DFT results

GeMg2O2Te2 [Cm, no. 8] / PBEsol / density of states N(E) averaged over approximately EF ± 0.4 eV: 0.099 states/eV per atom
F3NbRb [Pm-3m, no. 221] / r2SCAN (remark: doubtful: a missing or small moment may come from starting with too little spin, or none) / density of states N(E) averaged over approximately EF ± 0.4 eV: 0.994 states/eV per atom
NiAs-type MnSb [P6_3/mmc, no. 194], (10-10)-layered antiferromagnetic order / PBE / density of states N(E) averaged over approximately EF ± 0.4 eV: 0.766 states/eV per atom / highest spin magnetic moment among all atomic sites: 2.802 Bohr magnetons / ΔE vs. FM start: 49.45 meV per Mn atom; vs experimental value: MnSb (P63/mmc): ordered moment 3.3 μB (powder, for Mn, 293 K, form factor extrapolated to H = 0, neutron diffraction)
Mo3ReS6Se2 [Cm, no. 8], -2.25% biaxial strain parallel to (100) / GFN1-xTB (tight binding) / density of states N(E) averaged over approximately EF ± 0.4 eV: 0.245 states/eV per atom